Calculated properties

[r²SCAN] scandium oxysulphide (Sc2O2S) in P-3m1, no. 164, (01-12) slab: surface energy = 1.0 J/m²
[r²SCAN] Ti3C2 in P-3m1, (10-13) surface: surface energy = 2.0 J/m²
[r²SCAN] CaCd2Sb2 (10-13) surface in P-3m1, no. 164: surface energy = 0.5 J/m²
[r²SCAN] LaAgSe2 (011) surface in P21/c, no. 14: surface energy = 0.5 J/m²
[r²SCAN] Hf2TaB6 (10-13) surface in P6/mmm, no. 191: surface energy = 2.5 J/m²
[r²SCAN] ZnZr8N4 in I4/m, (100) surface: surface energy = 1.8 J/m²
[r²SCAN] AlB2-type hafnium diboride (0001) surface in P6/mmm, no. 191: surface energy = 4.1 J/m²
[r²SCAN] Ti3Mo3B4 (111) surface in Amm2, no. 38: surface energy = 3.4 J/m²
[r2SCAN+rVV10] Zr3RhO (041) surface in Cmcm, no. 63: surface energy = 2.1 J/m²
[r²SCAN] ScInO3 in R-3, (0001) surface: surface energy = 1.4 J/m²
[r2SCAN+rVV10] Sr14Sn3As12 (11-23) surface in R3, no. 146: surface energy = 0.8 J/m²
[r²SCAN] L21 Fe2TiGa (100) surface: surface energy = 1.9 J/m²
[r²SCAN] ScTi2O5 (11-2) surface in C2/c, no. 15: surface energy = 1.2 J/m²
[r²SCAN] Sc3GaO6 (21-34) surface in R-3, no. 148: surface energy = 1.4 J/m²
[r²SCAN] Ta2Au (100) surface in P42/mnm, no. 136: surface energy = 2.5 J/m²
[r²SCAN] La3GaO6 (221) surface in Cmc21, no. 36: surface energy = 1.0 J/m²